Simulation summary

[r2SCAN+D3(BJ)-ATM] Mo2Ti2NbS10 in Cm, No. 8, two-dimensional crystal, number of layers: 1: electronic density of states near the Fermi level (within about 0.2 eV) = 0.490 states/eV per atom
[DFT-r2SCAN] CaPtGa in P-6m2, (11-20) surface, 6.4 Å film: electronic density of states near the Fermi level (within about 0.2 eV) = 0.577 states/eV per atom
[rev-vdW-DF2] AgAuMg2, (110) thin film, thickness ~9 Å, Cu replacing the outermost Ag atoms (remark: doubtful): electronic density of states near the Fermi level (within about 0.2 eV) = 0.346 states/eV per atom
[DFT-HSE06] SnAuMg2(110) slab in P4/mmm, No. 123, 9.2 Å thin film (remark: doubtful): electronic density of states near the Fermi level (within about 0.2 eV) = 0.329 states/eV per atom
[DFT-PBEsol] InAg2Ca(10-10) slab in P6_3/mmc, No. 194, 4.1 Å thin film (remark: doubtful): electronic density of states near the Fermi level (within about 0.2 eV) = 0.483 states/eV per atom
[r2SCAN+D3(BJ)] Zn2CuMgSe4(100) slab in I-42m, No. 121, 8.4 Å thin film: electronic density of states near the Fermi level (within about 0.2 eV) = 0.216 states/eV per atom
[DFT-r2SCAN] AgAuCaSr, (110) thin film, thickness ~8 Å, Zn replacing the outermost Ag atoms: electronic density of states near the Fermi level (within about 0.2 eV) = 0.836 states/eV per atom
[DFT (LDA)] SrPdIn in P-62m (remark: doubtful): electronic density of states near the Fermi level (within about 0.2 eV) = 0.542 states/eV per atom
[HSE12s] Ir2RuW3(101) slab in P4/mmm, No. 123, 5.4 Å thin film: electronic density of states near the Fermi level (within about 0.2 eV) = 0.630 states/eV per atom
[DFT-r2SCAN] B2 thorium monoantimonide(110) slab, 16.2 Å thin film: electronic density of states near the Fermi level (within about 0.2 eV) = 0.956 states/eV per atom
[DFT (LDA)] Mo3Ti3Ge2Si(10-10) slab in P-62m, No. 189, 6.0 Å thin film: electronic density of states near the Fermi level (within about 0.2 eV) = 0.999 states/eV per atom
[DFT-r2SCAN] Ni3Fe2Mn(101) slab in P4/mmm, No. 123, 9.5 Å thin film: electronic density of states near the Fermi level (within about 0.2 eV) = 0.586 states/eV per atom, spin polarization near the Fermi level = -41.46 %, maximum spin magnetic moment on a single atom = 3.805 μB
[DFT (LDA)] PdMg2(100) slab in I4/mcm, No. 140, 6.3 Å thin film: electronic density of states near the Fermi level (within about 0.2 eV) = 0.424 states/eV per atom
[DFT-r2SCAN] Zn2Au2CaSr(11-20) slab in P-3m1, No. 164, 4.5 Å thin film: electronic density of states near the Fermi level (within about 0.2 eV) = 0.638 states/eV per atom
[DFT (LDA)] Ti5Ru3 in P4/mmm, (110) surface, 10.8 Å film: electronic density of states near the Fermi level (within about 0.2 eV) = 0.748 states/eV per atom
[v2-sregTM] CrRh4 in I4/m: electronic density of states near the Fermi level (within about 0.2 eV) = 0.988 states/eV per atom, spin polarization near the Fermi level = 22.32 %, maximum spin magnetic moment on a single atom = 2.107 μB